PET-OMat-S (machine-learned potential) predicts that trigonal Al2B2P3N in #156 (remark: doubtful: the cell and its end members may not have kept one structure) has a mixing energy relative to AlBN2 and AlBP2 in the P3m1 structure of -30.96 meV/atom.